{"compound": "Hf2Ti3Cu2", "space_group": "R3m, rhombohedral", "method": "r2SCAN", "d ln M/d ln V": 1.13, "bulk modulus of elasticity [GPa]": 124}
{"compound": "Ca2YMg", "space_group": "P4mm", "method": "r2SCAN", "d ln M/d ln V": 0.13, "bulk modulus of elasticity [GPa]": 25.8}
{"compound": "YV2Ga4", "space_group": "I4/mmm, tetragonal", "method": "r2SCAN", "d ln M/d ln V": 2.05, "bulk modulus of elasticity [GPa]": 99.9}
{"compound": "MgHf3Co8", "space_group": "P3m1, trigonal", "method": "r2SCAN", "d ln M/d ln V": 1.38, "bulk modulus of elasticity [GPa]": 158}
{"compound": "LaCo6Sn4", "space_group": "P-6m2", "method": "r2SCAN", "d ln M/d ln V": 0.74, "bulk modulus of elasticity [GPa]": 99.5}
{"compound": "Sr2ZnRuO6", "space_group": "P2_1/c, monoclinic", "method": "r2SCAN", "d ln M/d ln V": 0.06, "bulk modulus of elasticity [GPa]": 148}
{"compound": "MnRuIr6", "space_group": "P-6m2, hexagonal", "method": "r2SCAN", "d ln M/d ln V": 1.01, "bulk modulus of elasticity [GPa]": 325}
{"compound": "ScZrCoIr", "space_group": "F-43m, cubic", "method": "r2SCAN", "d ln M/d ln V": 1.23, "bulk modulus of elasticity [GPa]": 157}